First-principles data

According to ωB97M-V/SMD//B3LYP-D4, the aqueous cleavage of the Si-Si bond of SiH-Si across the dimer of a nine-atom cage cut from Si(100) and capped with H (a cluster model of silicon) by HF (3 additional explicit water molecules, 1 M etchant, direct pathway without adduct formation) (remark: this method missed its lab check; no saddle was found, so a constrained structure stands in for it) has an electronic energy of the first transition state relative to the separated reactants (Si-F forms, Si-Si breaks and 2 H transfers) of 45.6 kJ/mol. At the ωB97M-V/SMD//B3LYP-D4 level, the aqueous cleavage of the Si-Si bond of SiH2-Si on an edge of a ten-atom cage cut from silicon and capped with H, as on a (100) face (a cluster model of silicon) by water (3 further explicit waters, in pure water, direct path with no adduct) (remark: this method missed its lab check; no saddle was found, so a constrained structure stands in for it) shows an electronic energy of the first transition state relative to the separated reactants (Si-O forms, Si-Si breaks and 2 H transfers) of 78.4 kJ/mol. At the ωB97M-V/SMD//B3LYP-D4 level, the rupture of the Si–H bond in SiF$_3$-H on reaction with F⁻ in aqueous medium (3 additional explicit water molecules, 1 M etchant, associative mechanism) (remark: this method missed its lab check; no saddle was found, so a constrained structure stands in for it) shows an electronic energy of the first transition state (Si-F bond formation) relative to the separated reactants of -20.3 kJ/mol. At the ωB97M-V/SMD//B3LYP-D4 level, the oxidation of the Ge–Si bond in the SiGe cluster model Ge(SiH$_3$)$_3$-SiH$_3$ by HO$_2$⁻ in water (1 M etchant, +3 explicit H2O, multi-step oxidation) (remark: this method missed its lab check; the vibrations don't confirm a saddle) shows an electronic energy of the first transition state (Si-O bond formation) relative to the separated reactants of -24.9 kJ/mol. At the ωB97M-V/SMD//B3LYP-D4 level, the H$_3$PO$_4$-aided B-O hydrolysis step in the aqueous etching of borosilicate glass (cluster model BF$_2$-OSi(OH)$_3$) (3 additional explicit water molecules, 1 M etchant, associative mechanism) (remark: this method missed its lab check; no saddle was found, so a constrained structure stands in for it) shows an electronic energy of the first transition state (B-O bond formation) relative to the separated reactants of -51.5 kJ/mol. At the ωB97M-V/SMD//B3LYP-D4 level, Si–N bond cleavage by aqueous HF$_2$⁻ in the silicon nitride cluster model SiF$_3$-NH$_2$ (3 additional explicit water molecules, 1 M etchant, associative mechanism) (remark: this method missed its lab check; no saddle was found, so a constrained structure stands in for it) shows an electronic energy of the first transition state (Si-F bond formation) relative to the separated reactants of -25.2 kJ/mol. At the ωB97M-V/SMD//B3LYP-D4 level, the aqueous GeF$_3$-SiH$_3$ + OH⁻ reaction (Ge–Si cleavage, SiGe cluster model) (3 additional explicit water molecules, 1 M etchant, associative mechanism) (remark: this method missed its lab check; no saddle was found, so a constrained structure stands in for it) shows an electronic energy of TS1 (Ge–O bond formation and H transfer) relative to the separated reactants of -28.7 kJ/mol. According to ωB97M-V/SMD//B3LYP-D4, the aqueous cleavage of the Si-Cl bond of SiH3-Cl by water (helped by HF) (3 further explicit waters, etchant at 1 mol/L, associative path) (remark: this method missed its lab check; no saddle was found, so a constrained structure stands in for it) has an electronic energy of the first transition state (Si-O bond formation) relative to the separated reactants of -14.8 kJ/mol.